DFT results

RbTlIn2Cl4 (space group P2/m, monoclinic), (010) in-plane biaxial strain of +2.4% by GGA-PBEsol → lowest ω_opt(Γ) (< 0 if imaginary) -50.61 cm⁻¹, one-third of the trace of the high-frequency dielectric tensor 4.205, n_avg (long-wavelength limit, mean over directions) 2.051
Mg2ScNi3 (space group P4/mmm, tetragonal) by SG4 → lowest ω_opt(Γ) (< 0 if imaginary) 112.6 cm⁻¹